Calculated properties

compound; case; method; remark; relative energy of the parent bulk polymorph, referenced to bulk monoclinic P21/c [meV per cation]
slab model of the orthorhombic Pca21 HfO2 (100) surface (free-standing, 3 cation layers); bare slab, polar direction along c; one-shot HSE06 on r2SCAN+rVV10 orbitals and geometries; not checked against measurements; 71.9
t-ZrO2 (101) slab in vacuum (P42/nmc, 5 cation layers); indexing cell: 3.6 × 3.6 × 5.2 Å, surface substitution: O → 2 F, count on each face: 4 per 45 Å² cell; r2SCAN on r2SCAN+rVV10 geometries; not checked against measurements; 79.8
a free-standing (100) film of 4 cation layers cut from polar orthorhombic (Pca21) Hf0.5Zr0.5O2; polar axis c, Hf and Zr in alternate planes, in-plane lattice relaxed, with areas as cut, bare, faces named by its polarization as cut; r2SCAN on r2SCAN+rVV10 geometries; not checked against measurements; 54.6